compound, case, theory, remark, result
Si3Ge (space group P-4m2) in which Bi replaces 1.56% of the Ge atoms (1.9×10²⁰ cm⁻³), "ordered alloy, periodic array of neutral dopants, at the undoped r2SCAN lattice, no spin-orbit coupling", LAK on r2SCAN geometries, the same calculation in HSE06 missed its lab check; the sampled k-points may miss some valleys, "m*e,opt of the undoped host at matched carrier density with jellium compensation 0.444 m₀; bare free-carrier plasmon energy of the impurity-free host with the same number of added electrons in jellium 0.765 eV"
F-43m phase of AlAs with C-for-As substitution at 6.25% of the As positions (doping level 1.4×10²¹ cm⁻³), "periodic array of neutral dopants, at the undoped r2SCAN lattice, no spin-orbit coupling", HSE06 on r2SCAN geometries, this method missed its lab check, "m_opt (pristine host, rigid-band model, equal hole density) 0.554 m₀; unscreened intraband plasma energy ħω_p of the dopant-free host with the Fermi level rigidly shifted to the same hole density 1.84 eV"
beryllium-doped AlP (F-43m) with a dopant concentration of 7.6×10²⁰ atoms/cm³ (3.12% of the aluminum replaced), "periodic array of neutral dopants, at the undoped r2SCAN lattice, no spin-orbit coupling", LAK on r2SCAN geometries, the same calculation in HSE06 missed its lab check, "m_opt (pristine host, rigid-band model, equal hole density) 0.671 m₀; unscreened intraband plasma energy ħω_p of the dopant-free host with the Fermi level rigidly shifted to the same hole density 1.25 eV"
"c-SrTiO3:H (Pm-3m) with H_O on 4.17% of O sites, 2.1×10²¹ cm⁻³", "periodic array of neutral dopants, at the undoped r2SCAN lattice, no spin-orbit coupling", HSE06 on r2SCAN geometries, this method missed its lab check, "m*_opt (undoped host, rigid bands, same electron concentration) 0.729 m₀; unscreened ħω_p (undoped host, rigid bands, same electron concentration) 1.99 eV"